Simulation summary

We ran DFT (PBEsol) on a neutral vacant Ni site ($\mathrm{Va_{Ni}}$) in Co$_{6}$PtNi$_{2}$Al$_{3}$ in C2/m, No. 12 (24-atom supercell, referenced to the pure elements) and found that its formation energy E$_{f}$ is 2.0 eV.
We ran TM on an atomically thin sheet of ZrS$_{2}$IBr in P$\bar{1}$, No. 2 (2L) and found that its conduction band minimum below the vacuum level is 4.6 eV.
When neutral In on the Sc site ($\mathrm{In_{Sc}}$) in ScIrCoIn in F$\bar{4}$3m, No. 216 (calculated in a cell of 32 atoms) is calculated with DFT (PBEsol), the D(E) averaged from about 0.4 eV below to about 0.4 eV above E$_{F}$ is 0.499 states/eV per atom.
We ran DFT (r2SCAN) on a neutral vacant O site ($\mathrm{Va_{O}}$) in Ac$_{2}$MnO$_{2}$Se$_{2}$ in P$\bar{1}$, No. 2 (calculated in a cell of 28 atoms) and found that its net magnetic moment of the simulation cell (spin only) is 0.000 μB and its maximum atom-resolved spin moment is 4.229 μB.